Computed values

We ran r2SCAN+rVV10 on Br-adsorbed Ag(111) (θ = 1.2 Br/nm², initially adsorbate-free surface) (0.86 nm² cell) (remark: from a provisional projection) and found that its mean ICOHP per Br–Ag bond for Br adsorbed in an fcc hollow and coordinated to 3 Ag is -0.88 eV and its average order of the Br–Ag bonds as given by ICOBI for added bromine occupying an fcc hollow and attached to 3 Ag is 0.15.